First-principles data

Compound; Symmetry; System; Functional; Remark; Result
CaMgSi2O6 in the amorphous state; -; one H2 molecule, energetically preferred site in one glass model, centered 2.62 Å from the nearest atom of the unperturbed network, closest approach H–O at 2.38 Å; r²SCAN on r²SCAN+rVV10 geometries; "not checked against measurements; a learned potential made the glass"; solution energy (relative to the free gas, negative if bound) 0.03 eV
aluminum nitride (AlN); -; scandium replacing aluminum complexed with boron replacing aluminum (Sc_Al–B_Al), global-minimum configuration found for each charge state; HSE06 hybrid DFT; not checked against measurements; "algebraically smallest eigenvalue of Pij, the elastic dipole tensor, in the 0 charge state (positive if the crystal expands) -7.3 eV; second-largest principal component of the elastic dipole tensor for charge state 0 (positive if the defect expands the lattice) -4.3 eV; maximum eigenvalue of the elastic dipole tensor Pij for q = 0 (positive = expansive) -1.8 eV"
monoclinic hafnium dioxide; P2_1/c, monoclinic; niobium replacing hafnium complexed with fluorine replacing oxygen (Nb_Hf–F_O), charge 0, spin 1, on the O site with 3 Hf at a mean 2.08 Å, about C1 symmetry, nucleus: O with 3 Hf at 2.12 to 2.22 Å and 1 Nb at 2.17 Å, 2.17 Å from the atom with the most spin; r²SCAN on HSE06 geometries; in a test radical the isotropic part was over 25% off the all-electron value; "isotropic part of the ¹⁷O hyperfine tensor -0.91 MHz; anisotropic part b of the ¹⁷O hyperfine interaction (A∥ = a_iso + 2b) 1.31 MHz"
monoclinic zirconium oxide; -; silver hopping between interstitial positions, path: the lowest for long-range travel, charge +2; HSE06 hybrid DFT; "a rival form or path lies close; the supercell may bias an open shell's anisotropy; not checked against measurements"; "∂Em/∂ε_biax in the (001) plane, tensile strain positive -48 meV/%; dE_m/dε (uniaxial stress ∥ [100], tensile ε > 0) -43 meV/%"
α-aluminium oxide; R-3c, rhombohedral; yttrium replacing aluminum complexed with hafnium replacing aluminum (Y_Al–Hf_Al), charge 0, spin 1/2, about C3 symmetry, nucleus: Al with 6 O at 1.84 to 2.01 Å, 3.53 Å from the atom with the most spin, mean of 3 alike; DD-PBE0 on HSE06 geometries; -; "aluminum-27 nuclear quadrupole coupling eQV_zz/h -4.01 MHz; Voronoi atomic spin population ρ 0.001 electrons"
otherwise H-passivated (110) surface of Si; -; band of the Si-H stretch of SiH bonded to three Si (4 modes per cell) at the reacting site after the step GeCl4(g) → GeCl3* + Cl* (at two bonded surface atoms (bare Si and bare Si)), 1.3 nm² per periodic cell; rev-vdW-DF2; "not checked against measurements; the product may have lower forms"; integrated IR absorption intensity per cell, polarised along the surface normal 11 km/mol
amorphous In-Zn oxide (In:Zn = 5:1); -; O atom (neighbours In at 2.14 Å (which has 5 O), In at 2.14 Å (6 O), In at 2.23 Å (6 O), In at 2.30 Å (6 O)), defect-free, quenched sample 6, 1 eV broadening, energy scale calibrated to ZnO's measured peak; LAK with a full core hole on r²SCAN geometries; "not checked against measurements; a learned potential made the glass"; "maximum cross-section σ_max of the 1st of 2 O K-edge absorption peaks 1.15 Mb; maximum cross-section σ_max of O K-edge absorption peak 2 of 2 0.73 Mb"
gallium zinc oxide (amorphous, 1 Ga per 2 Zn); -; "O atom (bonded to 1 Ga and 3 Zn; 2.61 Å from the defect) at interstitial H (charge +1; as a hydroxyl; nearest metals Ga at 2.4 Å, Zn at 2.5 Å, Zn at 2.5 Å, Zn at 2.7 Å and Zn at 2.7 Å)"; r2SCAN meta-GGA; "such values missed their lab check; a learned potential made the glass; includes a lasting rearrangement of the glass"; "oxygen-17 quadrupolar coupling C_Q 2.43 MHz; ηQ 0.45"
rhombohedral barium titanium oxide; -; interstitial ruthenium (Ru_i); r2SCAN meta-GGA; "the spin is unsure; a lower state may be missing"; m_loc(Ru), q = +1, PAW-sphere projection 0.85 μ_B
zirconium diboride (ZrB2); P6/mmm, hexagonal; interstitial oxygen (O_i), at 1 bar O2, assuming no compound formation; RPBE on rescaled r²SCAN geometries; not checked against measurements; "log10 of the equilibrium concentration of dissolved O in atoms per host atom at 100 °C -29.5; log10 of the equilibrium concentration of dissolved O in atoms per host atom at 400 °C -18.5; log10 of the equilibrium concentration of dissolved O in atoms per host atom at 800 °C -13.3"
ZrCl4 adsorbed on the (10-10) face of β-Si3N4 carrying 4.5 × 10¹⁴ cm⁻² NH2 and 4.5 × 10¹⁴ cm⁻² NH; -; associative (non-dissociative) adsorption at 0.76 nm⁻²; RPBE-D3//r²SCAN+rVV10; not checked against measurements; Ead (negative values indicate attraction to the surface) -1.88 eV
gas-phase protolysis Pt(MeCp)(CH3)F2 + HF → Pt(MeCp)F3 + CH4; -; -; transition-state theory with Eckart tunneling on ωB97M-V//ωB97X-D3(BJ); this method missed its lab check on rates; "decadic logarithm of the fraction of reactive collisions in the infinite-pressure limit at 100 °C -27.2; decadic logarithm of the fraction of reactive collisions in the infinite-pressure limit at 200 °C -22.4; decadic logarithm of the fraction of reactive collisions in the infinite-pressure limit at 300 °C -19.1; decadic logarithm of the fraction of reactive collisions in the infinite-pressure limit at 400 °C -16.9"
HfH(NH2)Cl2 on Hf/N-terminated HfN(100); -; -; optB88-vdW//rev-vdW-DF2; the same calculation in rev-vdW-DF2 missed its lab check; E_f (vs. Hf(s), HCl(g), NH3(g), H2(g)) -7.71 eV
a regular O atom near the interface of SiO2 on 4H-SiC(1-100); -; 1.3 Å into the amorphous SiO2 from interface 2, total charge +1, reaction: H in a bond of the channel → H on the interface's O; r2SCAN meta-GGA; "one path at one site in one model; the bonds that change differ from those named; not checked against measurements"; "barrier for the forward reaction 0.93 eV; Ea,rev 1.67 eV; energy of the final state relative to the initial state -0.74 eV"
wurtzite GaN; P63mc; In on Ga's site next to Mg on Ga's site, charge -1, atom: Mg with 4 N at 2.02 to 2.04 Å, part of the defect; r²SCAN ΔSCF; "such values missed their lab check, which had only other elements; the frozen core may make Mg's shifts 10 to 20% too large"; "Mg 2p core-level binding energy shift relative to substitutional Mg on the Ga site in charge state -1 -0.04 eV; initial-state term of ΔEB(Mg 2p) (reference: Mg on the Ga site, defect charge -1) -0.03 eV; final-state contribution to the Mg 2p core-level shift relative to Mg on the Ga site in charge state -1 -0.01 eV"
single Sb atom adsorbed at the B step edge (triangular microfacet) of Rh(111); -; -; transition-state theory on PBEsol; the same calculation in r2SCAN+rVV10 missed its lab check on barriers; "rate constant k(25 °C) per path for terrace hops 2.2e+08 s⁻¹; rate constant k(100 °C) per path for terrace hops 1.4e+09 s⁻¹; rate constant k(250 °C) per path for terrace hops 1.1e+10 s⁻¹; rate constant k(400 °C) per path for terrace hops 3.5e+10 s⁻¹"
gas-phase dissociation PdCp2 → PdCp + Cp; -; -; r²SCAN-D4//ωB97X-D3(BJ); "not checked against measurements; a ground state's spin is unsure; a structure keeps a stray imaginary mode"; bond dissociation energy at 0 K 2.71 eV
ordered Mg0.75Cd0.25Te; P-43m, cubic; silicon replacing cadmium (Si_Cd), atomically ordered alloy; r²SCAN+rVV10 with HSE06 band edges; such peaks were too low in GaN; PL band maximum ħω_max for radiative capture of a VBM hole in charge state 0 1.11 eV
OH-terminated α-cristobalite SiO2(101), 4.9 single SiOH/nm²; -; "reaction O-Fe(iPr-amd)* + HCOOH → O-Fe(O2CH)* + HiPr-amd (co-reactant's ligand exchange; following O-H* + Fe(iPr-amd)2 → O-Fe(iPr-amd)* + HiPr-amd; the grafted Fe is bonded to one O and one OH of the surface; iPr-amd = N,N'-diisopropylacetamidinato), in-plane supercell area 1.63 nm²"; r²SCAN+rVV10; -; "transition-state interatomic distance of the H–N bond made in the reaction 1.64 angstrom; transition-state interatomic distance of the Fe–O bond made in the reaction 2.97 angstrom; TS bond length of the O–H bond that is cleaved 1.03 angstrom; TS bond length of the shorter of the two Fe–N bonds that are cleaved 2.06 angstrom; TS bond length of the longer of the two Fe–N bonds that are cleaved 2.13 angstrom; minimum possible magnitude of the imaginary frequency at the saddle point 79 cm-1"
clean GaP(110); -; reaction Te (adatom) + P (top layer) → Te (top layer) + P (adatom) (incorporation of an adatom), 1.25 nm² cell; r²SCAN+rVV10; its k-points omit Γ, so the gap may be too wide; "highest occupied level of the slab (with Te as an adatom, relative to vacuum) -5.73 eV; lowest unoccupied level of the slab (with Te as an adatom, relative to vacuum) -3.96 eV; highest occupied level of the slab (with Te in the top layer, and the P atom that it displaced as an adatom nearby, relative to vacuum) -5.59 eV; lowest unoccupied level of the slab (with Te in the top layer, and the P atom that it displaced as an adatom nearby, relative to vacuum) -3.97 eV"
indium zinc oxide (amorphous, 1 In per 2 Zn); -; Zn atom (bonded to 4 O at 2.03 to 2.06 Å), quenched sample no. 7, free of defects; HSE06 on r²SCAN geometries; "such values missed their lab check; a learned potential made the glass"; ⁶⁷Zn quadrupole coupling C_Q (eQV_zz/h) 31.1 MHz
ordered Ga0.875Al0.125As; F-43m, cubic; scandium replacing gallium (Sc_Ga), ordered alloy, 24g, As×4 at 2.46 Å on average; DD-RSH-CAM; -; only stable charge state 0.00 e
zirconium disilicide (ZrSi2); Cmcm, orthorhombic; tungsten replacing silicon (W_Si), lowest-energy inequivalent site, rich limits bounded by the elemental phases or spontaneous vacancy formation, competing compounds not considered; RPBE on r²SCAN geometries; not checked against measurements; "defect formation energy of dissolved W, Zr-rich chemical potentials, bulk W reference 1.46 eV; defect formation energy of dissolved W, Si-rich chemical potentials, bulk W reference 2.29 eV"
AgCl(100); -; reaction Ag(C2H5)* → Ag vacancy + Ag(C2H5)(g) at a top Ag atom (originally bonded to 4 Cl), 1.81 nm² cell; ωB97M-V//r²SCAN+rVV10; "not checked against measurements; a state may be metastable; the whole slab distorted, so it may not be the real surface"; E_des(etch product) 2.39 eV
hafnium (Hf); P6_3/mmc, hexagonal; cleavage along the (10-11) plane, interlayer spacing 2.02 Å at the cleavage plane; r2SCAN meta-GGA; r2SCAN probably overstates the clean faces' magnetism; "unrelaxed E_sep (opening δ = 1.4 Å) 2.188 J/m^2; unrelaxed E_sep (opening δ = 1.9 Å) 2.862 J/m^2; unrelaxed E_sep (opening δ = 2.6 Å) 3.486 J/m^2; unrelaxed E_sep (opening δ = 3.6 Å) 3.894 J/m^2; unrelaxed cleavage energy at full separation 4.056 J/m^2"
the gas-phase abstraction Rh(EtCp)(cod) + OH → Rh(cyclo[C(CHCH3)CHCHCHCH])(cod) + H2O; -; cod: 1,5-cyclooctadiene; r²SCAN-D4//ωB97X-D3(BJ); the same calculation in ωB97M-V missed its lab check on activation energies; ΔH‡(298 K) relative to separated reactants on the doublet surface -63.6 kJ mol⁻¹
Cu monomer on Al(111) with a quarter of the first-layer atoms replaced by Ru; -; -; transition-state theory on RPBE with r²SCAN+rVV10's prefactor; "not checked against measurements; a lower site was missed; a lower site may have been missed; the adatom is metastable, as it's lower once it enters or rearranges the surface; the adatom is partly embedded, or the surface buckles under it; the added element's arrangement is assumed"; "single-path hopping rate in the most favorable direction at 25 °C 1.3e+09 s⁻¹; single-path hopping rate in the most favorable direction at 100 °C 6.7e+09 s⁻¹; single-path hopping rate in the most favorable direction at 250 °C 4.4e+10 s⁻¹; single-path hopping rate in the most favorable direction at 400 °C 1.3e+11 s⁻¹"
N occupying an interstitial site under the (131) surface of TiSi2 in the C54 structure with mixed Si/Ti termination; -; lattice labelled with a < b < c, θ = 1.4 N atoms nm⁻², preferred site no more than 2.15 Å deep; r²SCAN+rVV10 on rescaled rev-vdW-DF2 geometries; the same calculation in rev-vdW-DF2 missed its lab check on pure metals; "N absorption energy E_abs referenced to gas-phase NH3 − 3/2 H2 (negative values are exothermic) 0.76 eV; ΔE vs. N(ads) 1.50 eV"
Ni(CH3CH(CH2)NCHCHNCH(CH3)CH3)* → Ni* + CH3CH(CH2)NCHCHNCH(CH3)CH3* on the Al-terminated NiAl(100) surface; -; -; optB88-vdW//rev-vdW-DF2; this method puts whole depositions too far uphill; reaction energy relative to isolated adsorbed species, without coadsorbate interactions -0.30 eV
Gd:Hf0.5Zr0.5O2 in the antipolar Pbca phase, 12.5 cation% Gd, with compensating V_O on 3.12% of O sites; -; epitaxial constraint: polar phase (111), biaxial strain 0%, orientation of lowest energy for this phase, 1 SQS, Hf14Zr14Gd4O62; GGA-PBEsol; not checked against measurements; "shortest edge length of the pseudo-cubic unit cell 5.067 angstrom; intermediate pseudo-cubic cell parameter 5.134 angstrom; long-axis lattice parameter of the pseudocubic cell 5.238 angstrom"
fluorinated (110) face of rutile-phase TiO2 carrying 5.2 terminal and 5.2 bridging fluorine atoms per square nanometer; -; C atom (bonded to 3 H and O) of intact adsorbed MeOH, adsorbed at a surface density of 0.87 × 10¹⁴ per cm²; r²SCAN+rVV10; "one of several forms of this termination; the surface is metastable, as it has a lower form"; "C–H bond length 1.09 angstrom; C–O bond length 1.44 angstrom; vertical distance above the highest heavy atom of the adsorbate-free surface 1.6 angstrom"
gallium zinc oxide (amorphous, 1 Ga per 1 Zn); -; O atom (bonded to 1 Ga and 3 Zn at 1.87 to 2.23 Å), quenched sample no. 3, free of defects; HSE06 on r²SCAN geometries; "such values missed their lab check; a learned potential made the glass"; oxygen-17 quadrupolar coupling C_Q -2.57 MHz